PBEsol gives a (111)-oriented film of TiH2 (~8 Å thick, outermost H replaced by Cl) a density of states within about 0.2 eV of the Fermi level of 0.428 states/eV per atom. LDA predicts that the neutral point defect F_i in stishovite (SiO2) in P42/mnm (24-atom supercell, Si-rich conditions) (remark: doubtful: it includes the strain energy of another functional's geometry) has a formation energy of 4.8 eV.